Compound; Space group; Case; Functional; Remark; Result
ordered CaMg2Te1.5S1.5; C2/m; -; r2SCAN meta-GGA; -; "v_L (polycrystal) 4.766 km s⁻¹; polycrystalline transverse sound velocity 2.777 km s⁻¹; θ_D from elastic constants 316.2 K"
HfSiGe2O8; Cmm2; -; PET-MAD-S 1.6 (machine-learned potential); -; "arithmetic mean of the Voigt and Reuss shear moduli 145.6 GPa; Hill-averaged Young's modulus 364.9 GPa; ν_VRH 0.253; v_L (polycrystal) 8.030 km s⁻¹; polycrystalline transverse sound velocity 4.615 km s⁻¹; θ_D from elastic constants 715.2 K"
Mg2ScIn; P4/mmm; -; DFT-LDA; without LO-TO splitting; maximum zone-center phonon frequency (no LO-TO splitting) 278 cm^-1
ordered Sr0.5Ca1.5Pt3Zn; R3m; -; r2SCAN meta-GGA; -; cell volume per atom 18.7 Å^3/atom
Cu2HgPbS2Te2; Fmm2; -; PET-MAD-S 1.6 (machine-learned potential); -; "arithmetic mean of the Voigt and Reuss shear moduli 10.78 GPa; Hill-averaged Young's modulus 30.29 GPa; ν_VRH 0.405; v_L (polycrystal) 3.175 km s⁻¹; polycrystalline transverse sound velocity 1.270 km s⁻¹; θ_D from elastic constants 143.6 K"
Ni2CuAl; I4/mmm; -; DFT (PBEsol); -; "v_L (polycrystal) 6.184 km s⁻¹; polycrystalline transverse sound velocity 3.227 km s⁻¹; θ_D from elastic constants 480.5 K"
HfZrCrMo3; R3m; -; MS-PBEl; -; cell volume per atom 17.2 Å^3/atom
PdNi2Ga; P4/mmm; -1.6% isotropic strain within the (110) plane; MS-PBEl; -; cell volume per atom 12.1 Å^3/atom
SnMoS4; Cm; -; DFT-LDA; -; density of states N(E) averaged over approximately E_F ± 0.2 eV 0.338 states/eV per atom
ilmenite-type CaSnO3; -; [11-20] axis strained by -3%, remaining dimensions unchanged; r2SCAN meta-GGA; -; wavenumber of the lowest-lying optical phonon at the Brillouin zone centre (negative if imaginary) 160.1 cm^-1
HfSnS2Se2; Cm; -3% uniaxial strain along [001]; r²SCAN+D3(BJ); -; "distance from Sn to its farthest first-shell neighbor 2.653 angstrom; mean strain normal to the load axis 0.752 %"
In2AlNAs2; P3m1; -; LDA (VWN); -; calculated band gap E_g 0.00 eV
RaMgPH; P3m1; -1% isotropic strain within the (0001) plane; r2SCAN meta-GGA; -; "wavenumber of the lowest-lying optical phonon at the Brillouin zone centre (negative if imaginary) 120.7 cm^-1; mean high-frequency relative permittivity 6.663; orientationally averaged refractive index in the long-wavelength limit 2.581; extraordinary minus ordinary refractive index -0.056"
VCu2Zn; P4/mmm; -; vdW-DF-cx; -; "density of states N(E) averaged over approximately E_F ± 0.2 eV 0.701 states/eV per atom; average Fermi velocity 4.365 10⁵ m/s"
CaSiPAs; I212121; -; PET-OMAD-S (machine-learned potential); -; cell volume per atom 22.3 Å^3/atom
Al6PAs5; C222; +0.75% biaxial strain in the (001) plane; DFT (PBEsol); without LO-TO splitting; maximum zone-center phonon frequency (no LO-TO splitting) 411 cm^-1